Calculated properties

crystal & space group & functional & result \\
\hline
C$_{3}$Ti$_{4}$ & C2/m, monoclinic & DFT-r2SCAN & shear modulus G 152 GPa; modulus of elasticity 363 GPa \\
AgBrCl$_{2}$Tl$_{2}$ & Pnma, orthorhombic & DFT-r2SCAN & ΔE$_{f}$ -0.94 eV per atom \\